Compound & Symmetry & Case & Method & Result \\
\hline
Ruddlesden-Popper Sr2ZrO4 & I4/mmm & +1% uniaxial strain along [110] & rigid-ion Morse (force field) & energy relative to the unstrained cell 0.725 meV/atom; uniaxial stress, positive in tension 1.473 GPa \\
ZnCd3SSe3 & Cm, monoclinic & biaxial ε∥ = +1%, (001) plane & GGA-PBEsol & electron effective mass 0.07 electron masses \\
VMoSi & F-43m, cubic & - & GGA-PBEsol & volume 16.0 Å³ per atom \\
Ta2ScLaO8 & Cm, monoclinic & -1% [100] uniaxial strain & GGA-PBEsol & theoretical band gap 3.32 eV \\